Simulation summary

Crystal  System  Theory  Remark  Result
decomposition of surface-bound CH₃C(CH₃)CH₃ to surface-bound CH₃C(CH₂)CH₃ and hydrogen adatom on Ru(0001)  -  optB88-vdW//rev-vdW-DF2  not checked against measurements  energy of reaction with all species adsorbed separately -0.64 eV
layer of atomic N on the Rh(111) surface  10.6 N atoms per nm²  r2SCAN+rVV10 on rescaled rev-vdW-DF2 geometries  the same calculation in rev-vdW-DF2 missed its lab check on pure metals; the slab may have a lower magnetic state; metastable, as a structure with two adatoms bonded lies lower  mean adsorption energy per N atom (N taken from gaseous NH3 minus 3/2 H2, negative if exothermic) 1.19 eV